The (11-20) surface plane of tantalum tungsten molybdenum carbide (Ta<sub>2</sub>WMoC<sub>4</sub>) (space group P3m1, No. 156) (t<sub>film</sub> = 7.4 Å) was studied in hybrid DFT (HSE06), where its DOS within ~0.2 eV of E<sub>F</sub> equals 0.374 states/eV per atom.